Simulation summary

At the HSE06 level, a C substitutional on O adjacent to a H interstitial defect in sapphire (Al₂O₃) (ground-state configuration in each charge state) (remark: the supercell may bias an open shell's anisotropy; not checked against measurements) shows a rate of change of formation energy with (001) in-plane biaxial tensile strain at charge 0 of -114 meV/%, a strain derivative of the defect formation energy for uniaxial stress along [100] (tensile strain positive), charge state 0, minimum over defect orientations of -64 meV/% and a strain derivative of the defect formation energy for uniaxial stress along [100] (tensile strain positive), charge state 0, maximum over defect orientations of -17 meV/%.
According to HSE06, substitutional Mg in diamond cubic Si in Fd3̄m, no. 227 (charge 0, spin 1, about C3v symmetry, nucleus: Si with 3 Si at 2.33 Å and 1 Mg at 2.49 Å, 4.18 Å from the atom with the most spin) (remark: rough, as it's sensitive to the k-mesh; the isotropic part lacks core polarization) has a ²⁹Si HFC Axx (principal value of smallest magnitude) of 6.35 MHz, a ²⁹Si principal hyperfine coupling constant (intermediate in magnitude) of 6.35 MHz and a largest-magnitude principal value of the ²⁹Si hyperfine tensor of 7.32 MHz.
According to DD-PBE0 on r2SCAN geometries, an extra Cu atom in amorphous ZnSnO3 (Fermi level at mid-gap) (remark: not checked against measurements; a learned potential made the glass) has an energetically favored charge state of 2 e.
At the LAK on r2SCAN geometries level, an O atom (neighbours Ga at 1.91 Å (which has 5 O), Ga at 2.02 Å (6 O), Ga at 2.33 Å (5 O); H at 0.996 Å; 1.0 Å from the defect) at interstitial H (charge 0; as a hydroxyl; nearest metals Ga at 2.1 Å, Ga at 2.5 Å, Ga at 2.6 Å, Ga at 3.0 Å and Ga at 3.0 Å) in amorphous form of Ga₂O₃ (remark: a learned potential made the glass; it may ionize in a larger cell; this form is never the stable one in HSE06) shows a s-like net spin within the atom's PAW radius of 0.013 electrons and a p-electron spin moment of the atom within its PAW sphere of 0.063 electrons.
According to r2SCAN+rVV10, a shorted capacitor of wurtzite AlN (0001) between O-ended IrO2(101) electrodes (8 cation planes thick, rutile IrO2 strained to fit the film, single domain) (remark: not checked against measurements; an electrode reconstructed; an interface reacted) has a P⊥ (E = 0, mid-film structure, vs. layered hexagonal) of 133.8 μC/cm2, a D at the film center of 132.8 μC/cm2 and an out-of-plane strain at the film center relative to bulk with the same in-plane lattice parameters of -0.1 %.
According to ωB97M-V/SMD//B3LYP-D4 with 12 explicit outer waters plus a DLPNO-CCSD(T) correction found without them, the formation of [Ti(C₂H₃O₂)(OH)₃(H₂O)] from [Ti(OH)₄(H₂O)₂] and C₂H₄O₂ in aqueous solution with release of 2 H₂O (ligand, in any protonation state: acetate) (remark: not checked against measurements, and ωB97M-V/SMD's mean absolute error on binding constants is 1.8 log units) has a common logarithm of the reaction equilibrium constant at 25 °C of 6.8.
At the r2SCAN+rVV10 level, one Xe atom in organosilicate glass (SiCOH) with one methyl group to each Si (modelled as Si22C22O33H66) (at one cell's bottleneck, centred 1.92 Å from the nearest atom of the undisturbed glass, closest contact Xe to H 2.77 Å, at the transition state) (remark: the glass is a bond-switching model) shows a net Bader charge of the xenon atom of 0.04 e, a maximum displacement magnitude among the glass matrix atoms of 3.05 Å and an energy cost of deforming the glass of 0.93 eV.
According to ωB97M-V/SMD//B3LYP-D4 with no outer waters, aqueous [Bi(C3H4N2)(OH)(H2O)4]²⁺ (pentagonal pyramidal, singlet, ligand bound by 1 ring N, protonated at ring N; ligand, in any protonation state: pyrazole) has a HOMO energy level (E_HOMO) of -10.012 eV, a LUMO energy (may be a diffuse state) of 0.481 eV, a ΔG_solv (implicit solvent) of -856.2 kJ mol⁻¹ and a μ (center-of-mass origin) of 5.65 D.
According to r2SCAN, a Sn substitutional on Zn adjacent to a H interstitial defect in wurtzite ZnO (charge +1, Cs symmetry, local vibrational mode: the 4th highest of 4, mostly of atoms other than the defect's H, in a phonon gap) (remark: its lab check passed, but had no case like this) has a wave number within the harmonic approximation of 342 1/cm, a harmonic frequency with the defect's H replaced by D of 336 1/cm and an ω_harm (¹⁶O→¹⁸O, one O at 0.97 Å from defect H) of 329 1/cm.
At the r2SCAN ΔSCF level, an O atom (neighbours Ga at 1.90 Å (which has 5 O), Zn at 1.98 Å (4 O), Zn at 2.05 Å (4 O), In at 2.19 Å (5 O)) in a-InGaZnO₄ model prepared by cooling at 270 K/ps (pristine, quenched model 1) (remark: not checked against measurements; a learned potential made the glass) shows a core-electron binding energy shift ΔCEBE of O 1s from the O mean in the defect-free film of 0.02 eV.
According to rev-vdW-DF2, the O₃ adsorption complex on clean Co(0001) (coverage 1.19 per nm², reacted: split into 3 × O (on Co), 2 O-O bonds opened) (remark: the same calculation in r2SCAN+rVV10 missed its lab check; other products may be lower) has an energy of reactive adsorption from the gas phase, negative for exothermic adsorption of -9.36 eV.
At the r2SCAN on r2SCAN+rVV10 geometries level, Sr substituting for Hf at the 180° domain wall on (010) in ferroelectric orthorhombic (Pca2_1) HfO₂ (wall without tetragonal-mode reversal or polar-layer shift, one q = -2 defect per 53 Å² of wall, located at (0, 0, 0) in the non-polar parent cell) (remark: not checked against measurements; the wall slides freely from some places; uncorrected for its images' field, which can attract the wall) shows a defect–domain-wall binding energy (positive = attractive) of 0.176 eV.
At the r2SCAN+rVV10 level, a surface Si atom (bonded to 4 Ni and Si, and to Al of the adsorbate; 0.1 Å above the adsorbate-free surface's top heavy atom; one of 2 alike) beside reacted AlHMe2 (split into CH4Al (on Ni and Si) and CH3 (on Si)) on clean NiSi(010) surface (indexed in Pnma with b as the shortest axis) (surface coverage 0.89 nm⁻²) (remark: the thin slab distorts; the surface is metastable, as it has a lower form; other products may be lower) shows a distance from Si to its nearest bonded Ni neighbour of 2.27 Å, a Si-Ni bond length (max) of 2.44 Å, an interatomic distance between bonded Si atoms of 2.51 Å and a distance from surface Si to the bonded Al atom of the adsorbate of 2.54 Å.
At the B2GP-PLYP-D3(BJ)//ωB97X-D3(BJ) level, gas-phase negative ion formation via e⁻ + SnFI → SnF⁻ + I (remark: not checked against measurements) shows a 0 K thermochemical threshold energy of 1.80 eV.
According to r2SCAN+rVV10, scandium-doped wurtzite GaN (41.7% of cation sites) ((0001) film, +3% biaxial strain, one Ga₂₈Sc₂₀N₄₈ SQS) (remark: not checked against measurements) has an electromechanical coupling factor kt² of 34.2 %.
At the r2SCAN+rVV10 level, a freestanding (100)-oriented nonpolar Pbcn HfO₂ thin film with a thickness of 6 cation layers (indexed with a = 4.9 Å, b = 5.7 Å, c = 5.2 Å, coverage of 2 H₂O per 30 Å² on each surface) (remark: not checked against measurements; sensitive to the arrangement of H; the k-mesh can miss a band edge) shows a mean ionization potential (IP) of the top and bottom surfaces of 7.56 eV, a mean electron affinity of the two faces of 2.03 eV and a calculated band gap (counting any surface states) of 5.5 eV.
At the CCSD(T)//ωB97X-D3(BJ) level, the gas-phase dissociative electron attachment e⁻ + VI → V + I⁻ (remark: not checked against measurements; a ground state's spin is unsure) shows a 0 K thermochemical threshold energy of -0.15 eV.
At the optB88-vdW//rev-vdW-DF2 level, the reaction Ta(N(CH3)2)4N* → Ta(N(CH3)2)4* + N* on N-terminated ε-TaN(10-11) (remark: this method puts whole depositions too far uphill) shows a ΔE_rxn (species adsorbed separately) of 0.41 eV.
At the optB88-vdW//rev-vdW-DF2 level, the reaction MoCl5* → MoCl4* + Cl* on Si-terminated tetragonal MoSi2(112) precovered with 19.4 Mo per nm² (1.24 nm² cell) (remark: the same calculation in rev-vdW-DF2 missed its lab check on clean surfaces' barriers; the surface itself rearranges; the layer rearranges into a lower form than its reference; an adsorbed state may be short-lived; it may split as it lands; the saddle has no imaginary mode on a rigid slab; further bonds break past the saddle) shows an activation energy (Ea) relative to the adsorbed reactant state of 0.28 eV.
According to r2SCAN, the Si_W substitutional defect at the (114) symmetric [11̄0]-tilt grain boundary in C11b WSi₂ (occupying an W lattice site 0.8 Å away from the interface plane, one antisite in 0.82 nm²) (remark: not checked against measurements) has an energy of the segregated solute minus that of the solute on a substitutional site in bulk WSi₂ of -2.82 eV.
According to LAK on r2SCAN geometries, an O atom (bonded to 3 Ga and 1 Zn at 1.93 to 2.10 Å) in amorphous In-Ga-Zn-O (In:Ga:Zn = 1:4:1) (pristine, quenched model 2) (remark: such values missed their lab check; a learned potential made the glass) has a ¹⁷O QCC (C_Q) of 2.52 MHz.
At the r2SCAN level, a La substitutional on Al adjacent to the Al vacancy in w-AlN (most stable configuration on the diffusion path) (remark: not checked against measurements) shows a lowest diagonal component of the elastic dipole tensor in its principal axes, for charge state -3 and a Fermi level at the valence band edge (positive if it swells the crystal) of -0.5 eV, a middle eigenvalue of the elastic dipole tensor, charge state -3, EF at the valence band maximum (positive for lattice expansion) of 39.9 eV and an elastic dipole tensor, max. principal value (q = -3, EF at VBM, > 0 for expansion) of 43.6 eV.
At the r2SCAN ΔSCF level, an O atom (neighbours In at 2.09 Å (which has 6 O), In at 2.15 Å (6 O), In at 2.18 Å (6 O), In at 2.32 Å (6 O)) in amorphous form of In₂O₃ (pristine, quenched model 2) (remark: not checked against measurements; a learned potential made the glass) shows a core-electron binding energy shift ΔCEBE of O 1s from the O mean in the defect-free film of -0.01 eV.
At the harmonic transition-state theory on rev-vdW-DF2 level, the reaction Ru(CH2CHCHCH2)(PhEt)* + O* → Ru(cyclo[C(CH2CH2)CHCHCHCHCH])(CH2CHCHCH2)* + OH* on Ru(10-15) (PhEt: ethylbenzene) (remark: this method missed its lab check on barriers; a bond is so stretched that an adsorbate may be little more than its pieces; only an estimate, as no saddle converged; further bonds break past the saddle) shows a common logarithm of the rate constant of the back reaction in s⁻¹ per site, at 300 °C and unit coverages of -10.5.